{"compound": "LaCu5Sn (103)", "space_group": "#62", "method": "r2SCAN", "surface energy per unit area [J/m²]": 1.34}
{"compound": "Al7Ti8NbN16", "space_group": "P-1", "system": "(301) surface", "method": "r2SCAN", "surface energy per unit area [J/m²]": 1.50}
{"compound": "MgAl2GeN4 (102)", "space_group": "#121", "method": "r2SCAN+rVV10", "surface energy per unit area [J/m²]": 2.46}
{"compound": "Sr2PdIn3", "space_group": "Cm", "system": "(001) surface", "method": "r2SCAN", "surface energy per unit area [J/m²]": 0.60}